First-principles data

Calculations on Al<sub>Zn</sub>–H<sub>i</sub> in zinc-blende ZnSe (F-43m) (charge 0, atom: Se with 1 Al at 2.44 Å and 3 Zn at 2.46 to 2.48 Å, 2.4 Å from the defect) with HSE06 ΔSCF on r²SCAN geometries (remark: such values missed their lab check, which had only other elements) yield a change in selenium 3d binding energy from its perfect-crystal value of 0.09 eV.